First-principles data

| Compound | Symmetry | System | Method | Remark | Result |
|---|---|---|---|---|---|
| Ni3TiSi4 | #6 | neutral antisite nickel on the titanium sublattice (Ni(Ti)), 32-atom supercell | r²SCAN+rVV10 | - | D(E) averaged from about 0.4 eV below to about 0.4 eV above EF 0.470 states/eV per atom |
| FePd2Cu | - | (100) film, about 8 Å thick ({110} on the underlying tetragonal axes), with Ag for the outermost Cu | r²SCAN | - | theoretical bandgap 0.00 eV |
| Ir3Ru | #123 | palladium atom occupying an iridium lattice site (Pd(Ir)) (next to 8 Ir and 4 Ru), substituted fraction x = 1/24 | GGA-PBEsol | - | energy of substitution 0.51 eV |
| PtHf2S6 | #164 | neutral antisite hafnium on the platinum sublattice (Hf(Pt)), 36-atom cell, chemical potentials of the pure elements | vdW-DF-cx | doubtful: it includes the strain energy of another functional's geometry | formation enthalpy -2.80 eV |
| Nb2TiMoC4 | I-4m2 | (100) surface, 8.8 Å film | GGA-PBEsol | - | WF 3.82 eV |
| Pd3Ag2Sn | P2/m | (001) surface, 20.8 Å film | r²SCAN | - | D(E) averaged from about 0.2 eV below to about 0.2 eV above EF 0.320 states/eV per atom |
| RuCaO4 | #80 | neutral interstitial copper atom (Cu(i)), 24-atom supercell | HSE06 | - | theoretical largest spacing between adjacent energy levels near the Fermi level 1.323 eV; theoretical gap between the highest occupied and lowest unoccupied levels 1.323 eV; total spin magnetic moment of the cell 1 Bohr magnetons; highest spin moment of any atom 0.983 Bohr magnetons |
| Co2La5Ge | #69 | neutral antisite germanium on the cobalt sublattice (Ge(Co)), 32-atom supercell | BEEF-vdW | - | D(E) averaged from about 0.4 eV below to about 0.4 eV above EF 0.988 states/eV per atom |
| (11-20)-oriented InAuZr surface | #186 | 6.9 Å slab | r²SCAN+SOC | - | WF 4.50 eV |
| (001)-oriented BiO2 surface | #15 | 11.9 Å slab | PBEsol+D3(BJ) | - | WF 6.29 eV |
| SrRu2GeAs | I4mm | neutral As vacancy, 25-atom cell, from the pure elements | r²SCAN | - | formation enthalpy 4.73 eV |
| SnSrNa2I6 | #146 | neutral sodium monovacancy (V(Na)) (site 1 of 2), 40-atom supercell | DD-RSH-CAM | - | theoretical largest spacing between adjacent energy levels near the Fermi level 3.317 eV; total spin magnetic moment of the cell 1 Bohr magnetons; highest spin moment of any atom 0.066 Bohr magnetons |
| (110)-oriented NiPt2Fe3 surface | #123 | 11.2 Å slab | PET-OMat-S (machine-learned potential) | - | surface formation energy 2.16 J m-2 |
| Sn2V2S3Se5 | #8 | isolated sheet, 2L | HSE06+D3(BJ) | - | highest spin moment of any atom 1.385 Bohr magnetons |
| RhMnNb6 | #200 | gold atom occupying a rhodium lattice site (Au(Rh)), substituted fraction x = 1/4 | r²SCAN+SOC | - | energy of substitution 0.49 eV |
| ZrLi2Na2O4 | #12 | neutral lithium interstitial (Li(i)), 27-atom cell, chemical potentials of the pure elements | HSE06 | doubtful: it includes the strain energy of another functional's geometry | formation enthalpy 1.70 eV |
| (11-20)-oriented FeMgRb2H6 surface | #164 | 9.0 Å slab | HSE06 | - | theoretical direct gap Eg,dir 2.042 eV |
| Sn2Se3Te | #31 | isolated sheet, layer count 1 | HSE12s | doubtful | electron affinity 5.22 eV |
| Al3Ga2Mg2 | #12 | indium atom occupying a gallium lattice site (In(Ga)), substituted fraction x = 1/8 | MS-PBEl | doubtful: it includes the strain energy of another functional's geometry | energy of substitution 0.55 eV |
| CuRh9Ti2 | #123 | neutral titanium monovacancy (V(Ti)), 48-atom supercell | HSE06 | - | D(E) averaged from about 0.4 eV below to about 0.4 eV above EF 0.605 states/eV per atom |
| PdSc6Si2 | #157 | - | LDA | - | D(E) averaged from about 0.4 eV below to about 0.4 eV above EF 1.350 states/eV per atom |
| ScNaK2F6 | - | slab cut parallel to the (100) plane, thickness of about 12 Å, with substitution of the outermost F by H | GGA-PBEsol | - | ionization potential (IP) 4.78 eV |
| Ga4B2As5Sb | #156 | neutral arsenic monovacancy (V(As)) (site 1 of 5), 36-atom cell, chemical potentials of the pure elements | LDA | doubtful: it includes the strain energy of another functional's geometry | formation enthalpy 3.57 eV |
| Ir6FeW | #123 | gold atom occupying an iridium lattice site (Au(Ir)) (site 2 of 2), substituted fraction x = 1/24 | HSE06 | doubtful: it includes the strain energy of another functional's geometry | energy of substitution 1.21 eV |